First-principles data

According to DFT-HSE06, a (110) film of Fe3PtNi2 (about 7 Å thick (on the ordered crystal's own axes), with Mn for the outermost Fe) has a mean density of states in a window of roughly ±0.2 eV centred on EF of 0.360 states/eV per atom, a spin polarisation near the Fermi level of -29.96 % and a maximum atom-resolved spin moment of 4.304 Bohr magnetons.
According to DFT-r2SCAN, EuAu2Ge2(100) surface (I4/mmm) (film thickness 4.4 Å) has a mean density of states in a window of roughly ±0.2 eV centred on EF of 1.009 states/eV per atom, a spin polarisation near the Fermi level of 45.81 % and a maximum atom-resolved spin moment of 6.546 Bohr magnetons.
At the DFT-HSE06 level, the (110) surface of Ir5Pt (P4/mmm) (7.7 Å film) (remark: doubtful) shows a mean density of states in a window of roughly ±0.2 eV centred on EF of 1.170 states/eV per atom.
According to r²SCAN+rVV10, Sc2FePt(110) surface (P4/mmm) (film thickness 11.2 Å) has a mean density of states in a window of roughly ±0.2 eV centred on EF of 0.649 states/eV per atom, a spin polarisation near the Fermi level of -10.15 % and a maximum atom-resolved spin moment of 2.847 Bohr magnetons.